Simulation summary

Within DFT-PBEsol, N6 Ta2 Ti2 W1 (space group C2/m) is found to have a formation enthalpy of -1.3 eV atom⁻¹.
Within r2SCAN+U, at 0 K, by one route, Ba1 Fe1 Nb1 O6 Pb1 (space group Aem2) is found to have a spontaneous polarization P_s of 40.4 μC/cm2.
Within r2SCAN+rVV10, a (10-17)-oriented Mg2 S1 Se1 surface (space group R-3m) (remark: may be polar) is found to have a specific surface energy of 0.9 J/m².
N1 P3 V5 (space group P6_3/mcm) was studied in DFT-r2SCAN, where its calculated density equals 5.84 g cm⁻³, its signed distance to the hull of all other phases (positive above) equals 97 meV atom⁻¹, its atomization energy per atom equals 5.19 eV atom⁻¹ and its electronic density of states at the Fermi level N(E_F) equals 0.59 per eV per atom.